Simulation summary

[revPBE] Cs2AgSbCl6 double perovskite [Fm-3m]: computed smallest direct gap = 2.380 eV
[HSE06@PBE] BeCl2 [P-3m1], -0.8% uniaxial strain along [1-100]: computed smallest direct gap = 7.688 eV